| Crystal | Symmetry | Case | Method | Remark | Result |
|---|---|---|---|---|---|
| CuAg3Hg2Si2S8 | P1 | - | r2SCAN | - | harmonic mean of the directional hole effective masses 0.691 m₀ |
| Na2SeCl2Br4 | I4/m | - | HSE06+BSE | - | E_b (lowest direct exciton) 1.244 eV; optical gap (lowest bright exciton) 2.389 eV |
| Al4InP2Sb3 | Imm2 | -0.75% uniaxial strain along [001] | MACE-MPA-0 (machine-learned potential) | - | E_strain 0.232 meV atom⁻¹; uniaxial stress (tension positive) -0.367 GPa |
| Fe2Co3Ni4 | C2/m | - | HSE06 | doubtful: it includes the strain energy of another functional's geometry | E_f -0.14 eV per atom |